Computed values

compound & space group & case & functional & remark & result & measured \\
\hline
neutral Cl atom interacting with a neutral Ar atom in vacuum & - & lowest electronic state found, relative to the separate atoms & scalar-relativistic LDA & not checked against measurements & two-body interaction energy at 0.45 Å separation 976.7 eV; two-body interaction energy at 0.5 Å separation 735.8 eV; two-body interaction energy at 0.6 Å separation 449.9 eV; two-body interaction energy at 0.7 Å separation 296.5 eV; two-body interaction energy at 0.8 Å separation 199.7 eV; two-body interaction energy at 0.9 Å separation 130.2 eV & - \\
pristine W(110) & - & reaction [S]* + MoCl5 → Cl* + [S]MoCl4* at a full inhibitor layer of benzenethiol (bound by PhSH → C6H5* + S* + ½ H2; 2.0 per nm²), 1.48 nm² cell, gas at 10 Pa & transition-state theory on rev-vdW-DF2//r2SCAN+rVV10 & not checked against measurements; from a constrained structure, not a true saddle; the product can fall back, so it assumes a further step that takes 1 s; with estimated vibrations & log10 of the site-normalized net reaction rate in s⁻¹ at 250 °C, with competing channels neglected 0.5; log10 of the site-normalized net reaction rate in s⁻¹ at 400 °C, with competing channels neglected -1.1; log10 of the site-normalized net reaction rate in s⁻¹ at 550 °C, with competing channels neglected -3.6 & - \\
InGaZnO4 & P2/m & Mg on Zn's site next to Zn on Ga's site, Ga and Zn ordered in rows, charge -1, atom: Mg with 5 O at 1.94 to 2.12 Å, part of the defect & PBEsol ΔSCF on r2SCAN geometries & such values missed their lab check, which had only other elements; the frozen core may make Mg's shifts 10 to 20% too large & Mg 2p core-level binding energy shift relative to substitutional Mg on the Zn site in charge state 0 -0.53 eV & - \\
gas-phase DEA pathway of Sn(SiCl$_{3}$)Cl$_{3}$ with SnCl$_{3}$⁻ as the ionic fragment and SiCl$_{3}$ as the neutral fragment & - & - & PBE0-D3(BJ)//ωB97X-D3(BJ) & not checked against measurements & thermodynamic energy threshold E$_{thr}$ at 0 K -1.47 eV & - \\
(2×1)-reconstructed Si(100) with each dimer atom capped by a single H compared with amorphous SiO$_{2}$ bearing 4.1 OH/nm² & - & initial uptake of SiH3(NSi2H6) with no inhibitor, precursor at 10 Pa & transition-state theory on HSE06-D3(BJ)//r2SCAN+rVV10 (no better than guessing on published processes) & r2SCAN+rVV10 missed its lab check on sticking probabilities; first steps on ideal surfaces, not a film's selectivity; one patch of a glass that a learned potential made; the slab has a lower form; this approach missed its lab check on selectivity & log10 of the ratio of the uptake rate on H-terminated Si to that on SiO$_{2}$ at 150 °C -12.5; log10 of the ratio of the uptake rate on H-terminated Si to that on SiO$_{2}$ at 250 °C -9.9; log10 of the ratio of the uptake rate on H-terminated Si to that on SiO$_{2}$ at 350 °C -8.1 & - \\
4H-SiC & - & defect pair of a vanadium-on-silicon substitution and interstitial fluorine, 4H polytype, charge +1, Cs symmetry, atom: the defect's F, with 1 C and 1 V as neighbours & r²SCAN & further local modes may be missing & valence angle ∠(C–F–V) 157 deg & - \\
OH adsorbed on Rh(111) precovered with 9.9 CO per nm² & - & 1.01 nm² cell & r2SCAN+rVV10//rev-vdW-DF2 & the same calculation in rev-vdW-DF2 missed its lab check on clean surfaces; the slab's lower magnetic state isn't used & formation energy ΔE$_{f}$ with respect to gaseous H$_{2}$O and H$_{2}$ 0.03 eV; change in adsorption energy relative to the clean surface (positive = weaker binding) 0.22 eV & - \\
Si-O scission by HOAc (aqueous, SiO$_{2}$ modeled as the cluster Si(OH)F$_{2}$-OSiH$_{3}$) & - & 3 further explicit waters, etchant at 1 mol/L, associative path & PBE0-D3(BJ)/SMD//B3LYP-D4 & this method missed its lab check & ΔG of the reactant complex vs. separated reactants (25 °C) 12.3 kJ/mol; ΔG(INT) vs. separated reactants (adduct, 25 °C) 41.3 kJ/mol; free energy of the second transition state (Si–O bond breaking and 2 hydrogen transfers) with respect to the isolated reactants at 25 °C 78.1 kJ/mol; relative free energy of the product complex (PC) at 25 °C, with the sum of the isolated reactants set to zero 49.5 kJ/mol & - \\
gas-phase reaction Ir(allyl)(C2H4)2 + H2 → IrH(C2H4)2 + propene & - & - & ωB97M(2)//PBE0-D3(BJ) & not checked against measurements & reaction enthalpy at 298 K 98.6 kJ/mol & - \\
hydroxyl-terminated α-Al$_{2}$O$_{3}$(0001) at a bridging OH coverage of 15.3 nm⁻² & - & Al atom (bonded to O and 2 C, and to O of the surface) of intact adsorbed AlMe2(OiPr), coverage 0.73 per nm² & PBEsol ΔSCF on r2SCAN+rVV10 geometries & its lab check passed, but had no case like this; its calibration, in a metal, may not carry over & aluminum 2p3/2 ionisation energy referred to the adsorbate-free surface's vacuum level after calibration against a single measured line 77.13 eV & - \\
polar orthorhombic (Pca21) ZrO$_{2}$ with Ba on 6.25% of the cation sites and compensating vacancies on 3.12% of the O sites & - & (001) film at -2% biaxial strain, one quasi-random Zr30Ba2O62 cell, single domain, axis 1 the long one and 3 along the polarization as counted from fluorite & PBEsol & not checked against measurements & second-order elastic constant C11 376 GPa; second-order elastic constant C22 303 GPa; second-order elastic constant C33 335 GPa; second-order elastic constant C23 117 GPa; second-order elastic constant C13 121 GPa; second-order elastic constant C12 162 GPa & - \\
GaAs & - & point defect B$_\text{As}$ & HSE06 & spin-orbit coupling matters here, and is left out; may be too deep & ε(−/2−) − E$_{v}$ 0.41 eV; E$_{c}$ − ε(−/2−) 0.94 eV & GaAs (F-43m): defect level above the valence band = 78 meV (for B, double acceptor, first level, B on As site), defect level above the valence band = 203 meV (for B, double acceptor, second level, B on As site) \\